DFT results

r²SCAN predicts that calcium cobalt copper nitride (Ca2CoCuN) (P4/mmm, tetragonal) has a calculated E_g of 0.0 eV.
r²SCAN gives Rb4IO5 (I4) an ab-plane hole mass of 42 m₀ and a hole effective mass along [001] of 14 m₀.